DFT results

r²SCAN run on Li3Ga5N6 in R3m, (10-10) surface (remark: may be polar) finished: surface energy = 1.6 J/m²
r²SCAN run on ORuTc3 in P-3m1, (0001)-oriented surface finished: surface energy = 0.0 J/m²
r²SCAN run on Mg3Be4P4H2 in R-3m finished: enthalpy of formation = -0.5 eV/atom
r²SCAN run on W3P in P4/nmm finished: computed E_g = 0.0 eV; vs experiment: W3P (I-4): band gap = 0 eV (a metal, no gap)
r²SCAN run on Li2MgNi3O8 in R-3m finished: average volume per atom = 9 Å³ per atom
r²SCAN run on U2CN2 in P-3m1, (01-11) surface finished: work function = 3.3 eV
r²SCAN run on Ca4Tc5O20 in I41/a, (120) surface finished: r²SCAN adsorption energy E_ads of molecularly adsorbed H2 = -0.10 eV
r2SCAN+rVV10 run on CsO8Pa3 in R-3m finished: enthalpy of formation = -3.6 eV/atom